{"formula": "MgTe2O5(110) with a ZrSiO4(100) overlayer", "xc": "r2SCAN+rVV10", "interfacial work of separation [J/m^2]": 1.01, "minimum atom–atom distance between film and substrate [Å]": 2.04, "interface dipole [eV]": 0.609}